Calculated properties

BaAl4 (100) (I4/mmm, no. 139), 6.8 Å thick film; PBE (remark: doubtful: it includes the strain energy of another functional's geometry); surface energy σ: 0.80 J/m2
Al7Ga2P3As6 (Cm, no. 8); PET-MAD-S 1.6 (machine-learned potential); isotropic shear modulus μ (Hill approximation): 41.97 GPa; Young's modulus E in the Hill approximation: 105.1 GPa; frequency of the highest optical mode at Γ in the computed cell: 422.6 cm-1; mixing energy relative to Ga3PAs2 and Al3PAs2 in the P3m1 structure: 2.841 meV/atom; Poisson's ratio (Hill): 0.252; Vickers hardness predicted by an empirical model: 6.337 GPa